First-principles data

Within HISS, H_i point defect near the interface of a-Y2O3 on a-SiO2 (interface 2, 5.6 Å into a-Y2O3, charge +1: bonded to 1 O + 1 Y, charge -2: bonded to 4 Y) (remark: one site in one model; a metastable level in HSE06; the H stays a proton, with its electrons on the stack's own atoms; its depth differs with its charge; the same calculation in HSE06 missed its lab check) is found to have a (0/-1) charge transition level above the VBM of amorphous Y2O3 of 2.27 eV.